First-principles data

| Crystal | Case | Method | Remark | Result |
|---|---|---|---|---|
| silicon nitride wet-etch step in which water, aided by H3PO4, cleaves the Si-N bond of the model cluster Si(NHSiH3)F2-NHSiH3 in aqueous solution | associative pathway, 3 additional explicit waters, etchant concentration 1 mol/L | PBE0-D3(BJ)/SMD//B3LYP-D4 | this method missed its lab check | relative Gibbs energy of the pre-reactive complex (25 °C, separated reactants as zero) 21.8 kJ mol⁻¹; ΔG of TS1 for Si-O bond formation at 25 °C with respect to the separate reactants 35.3 kJ mol⁻¹; free energy of intermediate 1 (adduct) at 25 °C with respect to the separated reactants 24.7 kJ mol⁻¹; Gibbs free energy change from the isolated reactants to the second transition state (involving 2 H transfers) at 25 °C 24.4 kJ mol⁻¹; ΔG(separated reactants → adduct Int2) at 25 °C 2.9 kJ mol⁻¹; Gibbs energy ΔG of transition state 3 (hydrogen transfer step) with respect to infinitely separated reactants at 25 °C 32.4 kJ mol⁻¹ |
| H3O⁺-mediated Ge–O bond hydrolysis in Ge(OH)3–OGe(OH)3 (GeO2 cluster model) in aqueous solution | associative pathway, 3 additional explicit waters, etchant concentration 1 mol/L | ωB97M-V/C-PCM//B3LYP-D4 | this method missed its lab check; probably too high, as the hydronium must stay beside the bond | relative Gibbs energy of the pre-reactive complex (25 °C, separated reactants as zero) 40.8 kJ mol⁻¹; free energy of intermediate 1 (adduct) at 25 °C with respect to the separated reactants 66.8 kJ mol⁻¹; ΔG(separated reactants → adduct Int2) at 25 °C 50.7 kJ mol⁻¹; Gibbs energy ΔG of transition state 3 (hydrogen transfer step) with respect to infinitely separated reactants at 25 °C 61.0 kJ mol⁻¹; free energy of adduct intermediate IM3 with respect to the isolated reactants at 25 °C 57.8 kJ mol⁻¹; relative Gibbs energy of TS4 (Ge-O bond breaking, 25 °C, separated reactants set to zero) 49.5 kJ mol⁻¹ |
| silicon wet-etch step in which aqueous H3PO4 breaks the Si-O bond of the model cluster SiH(SiH3)2-OH | direct reaction in 1 M etchant without forming an adduct, 3 extra explicit solvent waters | ωB97M-V/SMD//B3LYP-D4 | this method missed its lab check | relative Gibbs energy of the pre-reactive complex (25 °C, separated reactants as zero) 28.5 kJ mol⁻¹; relative free energy of the TS (Si-O formation, Si-O cleavage and 3 H transfers, separated reactants = 0, 25 °C) 58.1 kJ mol⁻¹; relative Gibbs energy of the post-reaction complex (25 °C, separated reactants as zero) 12.7 kJ mol⁻¹ |
| the aqueous cleavage of the Si-O bond of Si(CH=CH2)(OH)2-OSiH3 (a cluster model of a low-k film or a silane's monolayer) by acid hydrolysis with H3O⁺ | 3 further explicit waters, etchant at 1 mol/L, associative path | LC-ωPBE-D3(BJ)/SMD//B3LYP-D4 | this method missed its lab check; probably too high, as the hydronium must stay beside the bond | relative Gibbs energy of the pre-reactive complex (25 °C, separated reactants as zero) 35.9 kJ mol⁻¹; Gibbs free energy of the first transition state (Si-O bond formation and 2 H transfers) relative to the separated reactants at 25 °C 86.3 kJ mol⁻¹; Gibbs free energy change for forming the intermediate adduct from the separated reactants at 25 °C 83.6 kJ mol⁻¹; relative Gibbs energy of the post-reaction complex (25 °C, separated reactants as zero) 50.4 kJ mol⁻¹ |
| the aqueous cleavage of the Si-C bond of Si(OSiH3)3-CH3 (a cluster model of a low-k organosilicate) by water | 3 further explicit waters, in pure water, associative path | ωB97M-V/C-PCM//B3LYP-D4 | this method missed its lab check | relative Gibbs energy of the pre-reactive complex (25 °C, separated reactants as zero) 31.0 kJ mol⁻¹; Gibbs free energy of the first transition state (Si-O bond formation and 2 H transfers) relative to the separated reactants at 25 °C 125.4 kJ mol⁻¹; ΔG(isolated reactants → transition state 2) for Si–C cleavage accompanied by H transfer at 25 °C 213.2 kJ mol⁻¹; relative Gibbs energy of the post-reaction complex (25 °C, separated reactants as zero) -64.4 kJ mol⁻¹ |
| Ge–Sn hydrolysis (cluster: GeH2(OH)-SnH3, model for: GeSn, reagent and solvent: water) | microsolvated by 3 additional waters, in pure water, direct adduct-free channel | ωB97M-V/SMD//B3LYP-D4 | this method missed its lab check | relative Gibbs energy of the pre-reactive complex (25 °C, separated reactants as zero) 16.5 kJ mol⁻¹; G(TS1) − G(separated reactants) for Ge-O formation and Ge-Sn cleavage at 25 °C 120.2 kJ mol⁻¹; Gibbs free energy of the intermediate (bond cleaved, new group on the central atom) relative to the separated reactants at 25 °C 112.4 kJ mol⁻¹; Gibbs free energy of the second transition state (H transfer) relative to the separated reactants at 25 °C 118.5 kJ mol⁻¹; relative Gibbs energy of the post-reaction complex (25 °C, separated reactants as zero) 24.8 kJ mol⁻¹ |
| the aqueous oxidation of the Ge-H bond of GeH(GeH3)2-H (a cluster model of germanium) by HO2⁻ | no further explicit waters, etchant at 1 mol/L, one-step oxidation | ωB97M-V/C-PCM//B3LYP-D4 | this method missed its lab check; with so few waters the separated reactants lie too high, so the etchant seems too reactive | relative Gibbs energy of the pre-reactive complex (25 °C, separated reactants as zero) 29.0 kJ mol⁻¹; relative Gibbs energy of the post-reaction complex (25 °C, separated reactants as zero) -351.5 kJ mol⁻¹ |
| silicon nitride wet-etch step in which water, aided by H2SO4, cleaves the Si-N bond of the model cluster Si(OH)3-NHSiH3 in aqueous solution | 3 additional explicit water molecules, 1 M preassociated etchant, associative pathway | ωB97M-V/SMD//B3LYP-D4 | this method missed its lab check | relative Gibbs energy of the pre-reactive complex (25 °C, separated reactants as zero) 22.8 kJ mol⁻¹; Gibbs free energy change for forming the intermediate adduct from the separated reactants at 25 °C 4.7 kJ mol⁻¹; Gibbs free energy of TS2 (Si–N bond cleavage with H transfer) relative to the separated reactants at 25 °C 28.2 kJ mol⁻¹; relative Gibbs energy of the post-reaction complex (25 °C, separated reactants as zero) -31.7 kJ mol⁻¹ |
| H3O⁺-mediated Si–N hydrolysis in the SiN_x cluster model Si(NH2)(OH)2-NH2 in aqueous acid | associative pathway, 3 additional explicit waters, etchant concentration 1 mol/L | PBE0-D3(BJ)/SMD//B3LYP-D4 | this method missed its lab check | relative Gibbs energy of the pre-reactive complex (25 °C, separated reactants as zero) -24.3 kJ mol⁻¹; ΔG of TS1 for Si-O bond formation at 25 °C with respect to the separate reactants 0.0 kJ mol⁻¹; free energy of intermediate 1 (adduct) at 25 °C with respect to the separated reactants -21.7 kJ mol⁻¹; ΔG(separated reactants → adduct Int2) at 25 °C -7.4 kJ mol⁻¹; free energy of adduct intermediate IM3 with respect to the isolated reactants at 25 °C -73.9 kJ mol⁻¹; relative Gibbs energy of TS4 (Si-N bond breaking, 25 °C, separated reactants set to zero) -41.0 kJ mol⁻¹ |
| the aqueous cleavage of the Si-O bond of Si(OH)2F-OSi(OH)3 (a cluster model of SiO2) by H2PO4⁻ | 3 further explicit waters, etchant at 1 mol/L, associative path | ωB97M-V/C-PCM//B3LYP-D4 | this method missed its lab check | relative Gibbs energy of the pre-reactive complex (25 °C, separated reactants as zero) -28.5 kJ mol⁻¹; ΔG of TS1 for Si-O bond formation at 25 °C with respect to the separate reactants 1.4 kJ mol⁻¹; Gibbs free energy change for forming the intermediate adduct from the separated reactants at 25 °C -7.0 kJ mol⁻¹; Gibbs free energy of TS2 (Si–O bond cleavage with H transfer) relative to the separated reactants at 25 °C 28.0 kJ mol⁻¹; relative Gibbs energy of the post-reaction complex (25 °C, separated reactants as zero) -4.4 kJ mol⁻¹ |
| reaction of HF with GeH2(OH)–SGeH3 (model compound for GeS2) that cleaves the Ge–S linkage in aqueous solution | associative pathway, 3 additional explicit waters, etchant concentration 1 mol/L | ωB97M-V/SMD//B3LYP-D4 | this method missed its lab check | relative Gibbs energy of the pre-reactive complex (25 °C, separated reactants as zero) 24.4 kJ mol⁻¹; Gibbs free energy of the first transition state (Ge-F bond formation and 2 H transfers) relative to the separated reactants at 25 °C 57.9 kJ mol⁻¹; Gibbs free energy change for forming the intermediate adduct from the separated reactants at 25 °C 55.9 kJ mol⁻¹; Gibbs free energy of TS2 (Ge–S bond cleavage with H transfer) relative to the separated reactants at 25 °C 72.0 kJ mol⁻¹; relative Gibbs energy of the post-reaction complex (25 °C, separated reactants as zero) 32.9 kJ mol⁻¹ |
| aqueous cleavage of the Si-O bond of Si((CH2)3NH2)(OH)2-OSiH3 (a cluster model of a low-k film or a silane's monolayer) by OH⁻ | associative pathway, 3 additional explicit waters, etchant concentration 1 mol/L | r²SCAN-D4/SMD//B3LYP-D4 | this method missed its lab check | relative Gibbs energy of the pre-reactive complex (25 °C, separated reactants as zero) -8.2 kJ mol⁻¹; ΔG of TS1 for Si-O bond formation at 25 °C with respect to the separate reactants 55.2 kJ mol⁻¹; Gibbs free energy change for forming the intermediate adduct from the separated reactants at 25 °C 36.2 kJ mol⁻¹; ΔG(isolated reactants → transition state 2) for cleavage of the Si–O bond at 25 °C 50.9 kJ mol⁻¹; relative Gibbs energy of the post-reaction complex (25 °C, separated reactants as zero) -8.9 kJ mol⁻¹ |
| the aqueous cleavage of the Si-N bond of Si(OSi(OH)3)(OH)2-NHSiH3 (a cluster model of nitride with silica on it) by OH⁻ | 3 further explicit waters, etchant at 1 mol/L, associative path | ωB97M-V/SMD//B3LYP-D4 | this method missed its lab check | relative Gibbs energy of the pre-reactive complex (25 °C, separated reactants as zero) -27.7 kJ mol⁻¹; first transition-state free energy with respect to infinitely separated reactants (silicon–oxygen bond formation and hydrogen transfer, 25 °C) 20.2 kJ mol⁻¹; free energy of intermediate 1 (adduct) at 25 °C with respect to the separated reactants -1.1 kJ mol⁻¹; Gibbs free energy of the second transition state (H transfer) relative to the separated reactants at 25 °C 31.6 kJ mol⁻¹; ΔG(separated reactants → adduct Int2) at 25 °C -0.6 kJ mol⁻¹; relative Gibbs energy of the post-reaction complex (25 °C, separated reactants as zero) -51.2 kJ mol⁻¹ |
| aqueous oxidation of the Ge-Ge bond of GeH2(GeH3)-GeH3 (a cluster model of germanium) by H2O2 with HF | 1 mol dm⁻³ preassociated etchant, 3 further water molecules treated explicitly, oxidation in one elementary step | PBE0-D3(BJ)/SMD//B3LYP-D4 | this method missed its lab check | relative Gibbs energy of the pre-reactive complex (25 °C, separated reactants as zero) 18.9 kJ mol⁻¹; Gibbs energy of the transition state relative to the separated reactants (2 Ge-O bonds form, Ge-Ge breaks, O-O breaks and H transfer, 25 °C) 146.3 kJ/mol; relative Gibbs energy of the post-reaction complex (25 °C, separated reactants as zero) -323.0 kJ mol⁻¹ |
| reaction of H2SO4 with Ge(OH)3–OGe(OH)3 (model compound for GeO2) that cleaves the Ge–O linkage in aqueous solution | 3 additional explicit water molecules, 1 M preassociated etchant, associative pathway | PBE0-D3(BJ)/SMD//B3LYP-D4 | this method missed its lab check | relative Gibbs energy of the pre-reactive complex (25 °C, separated reactants as zero) 1.2 kJ mol⁻¹; first transition-state free energy with respect to infinitely separated reactants (germanium–oxygen bond formation and hydrogen transfer, 25 °C) 20.4 kJ mol⁻¹; free energy of intermediate 1 (adduct) at 25 °C with respect to the separated reactants 4.9 kJ mol⁻¹; ΔG(separated reactants → adduct Int2) at 25 °C 34.4 kJ mol⁻¹; free energy of adduct intermediate IM3 with respect to the isolated reactants at 25 °C 33.6 kJ mol⁻¹; relative Gibbs energy of the post-reaction complex (25 °C, separated reactants as zero) 14.4 kJ mol⁻¹ |
| reaction of HF with Sn(OH)2F–OSn(OH)3 (model compound for SnO2) that cleaves the Sn–O linkage in aqueous solution | 3 extra explicit H2O, [etchant] = 1 M, incoming ligand coordinates to the metal first | r²SCAN-D4/SMD//B3LYP-D4 | this method missed its lab check; includes the metal's uptake of water; the metal may hold too few waters; forms with a further bridge, which can be much lower, were left out | relative Gibbs energy of the pre-reactive complex (25 °C, separated reactants as zero) -95.7 kJ mol⁻¹; Gibbs free energy of the first transition state (Sn-F bond formation and 2 H transfers) relative to the separated reactants at 25 °C -76.1 kJ mol⁻¹; G(intermediate) − G(separated reactants) at 25 °C (bond intact, new non-aqua ligand on the metal) -122.4 kJ mol⁻¹; relative Gibbs energy of the post-reaction complex (25 °C, separated reactants as zero) -113.9 kJ mol⁻¹ |